DFT results

Within r²SCAN shifted to the HSE06 gap, monoclinic CaAsF₅ [P2₁/c] is found to have an onset of direct absorption at 1 per μm of 6.79 eV, a calculated onset above band gap of 0.11 eV, an onset of direct absorption at 10 per μm of 6.90 eV, a direct absorption at 589 nm of 0.00 per μm and an efficiency of an ideal solar cell 0.5 μm thick by direct absorption of 0.0 %.